Simulation summary

Compound; Case; Method; Remark; Reaction energy of filling the O vacancy (negative if favourable) (from ½F2, charge 0 when empty and +1 when filled, Fermi level at the conduction band minimum) [eV]; Reaction energy of filling the O vacancy (negative if favourable) (from ½F2, charge +2 when empty and +1 when filled, Fermi level at the conduction band minimum) [eV]
F_O in a-InGaZnO₄ (cooling rate 3 K/ps); original local environment of the O site: 1 Zn at 1.96 Å, 1 Ga at 2.02 Å, 2 In at 2.19 and 2.26 Å; DD-PBE0; "a learned potential made the glass; not checked against measurements; one site in one model"; -4.45; -4.59